Computed values

- β-molybdenum monoboride, (001) plane strained biaxially by +0.8%: r²SCAN first-shell B bond distance (max.) 1.841 Å, strain perpendicular to the (001) plane -0.547 %
- chromium tetraboride in Immm, no. 71, (001) plane strained biaxially by +1.6%: r²SCAN first-shell B bond distance (max.) 1.891 Å, strain perpendicular to the (001) plane -0.260 %
- AlB2N3 in Cm, no. 8, at p = 2.5 GPa: r2SCAN+rVV10 first-shell B bond distance (max.) 1.480 Å, change in cell volume -1.298 %
- AlBN2 in Cm, no. 8, (100) plane strained biaxially by +0.5%: r2SCAN+rVV10 first-shell B bond distance (max.) 1.515 Å, strain perpendicular to the (100) plane -0.383 %
- B3NP2 in Imm2, no. 44, uniaxial strain ∥ [010]: +3%: r²SCAN first-shell B bond distance (max.) 1.743 Å, average transverse strain -0.391 %
- V2B3 in Cmcm, +1% biaxial strain in the (001) plane: r²SCAN first-shell B bond distance (max.) 1.759 Å, strain perpendicular to the (001) plane -0.351 %
- B5N3PAs in Imm2, no. 44, at p = 8 GPa: r²SCAN first-shell B bond distance (max.) 1.919 Å, change in cell volume -2.972 %
- ordered In0.5Ga0.5BN2 in Amm2, no. 38, uniaxial strain ∥ [010]: +2.4%: r²SCAN first-shell B bond distance (max.) 1.846 Å, average transverse strain -0.477 %